DFT results

formula	symmetry	case	method	result
K2Se5	C2/m	(110) surface, 12.3 Å film	GW (G0W0@r2SCAN)	computed band gap 2.64 eV
ordered Ba0.5Sr0.125Ca0.375Te	R-3m	-	TM	computed band gap 1.55 eV
CsHSe	R3m	-	sX-LDA	computed widest gap in the density of states around E_F 3.256 eV; computed ε(lowest unoccupied) − ε(highest occupied) 3.256 eV
RuRh3Al4	Pmmm	neutral vacancy on the rhodium sublattice (VRh) (site 2 of 2), 32-atom supercell	r2SCAN	DOS within ~0.4 eV of E_F 0.216 states/eV per atom
Hf2PtNiSi2 (11-20)	R3m	film thickness 8.3 Å	r2SCAN+rVV10	surface energy per unit area 2.55 J/m2
Ta3NbMoS10	Cm	chlorine-on-sulfur substitution (ClS) (site 7 of 10), 1/30 substitution	r2SCAN+D3(BJ)	energy of substitution -0.62 eV
beta-lithium orthotantalate	C2/c	vanadium-on-tantalum substitution, 1/4 substitution	r2SCAN+D3(BJ)-ATM	energy of substitution 1.98 eV
Ca3Cu2Ga9	Immm	-	r2SCAN	cell length a 4.261 angstrom; lattice constant b 9.538 angstrom; c-axis length 12.49 angstrom